HSE06+SOC run on CdHgTe2 (space group Pmn21, no. 31) finished: intrinsic carrier conc. (T = 300 K) = 2.2e+14 cm⁻³, intrinsic carrier conc. (T = 600 K) = 6.5e+16 cm⁻³, intrinsic carrier conc. (T = 900 K) = 5.9e+17 cm⁻³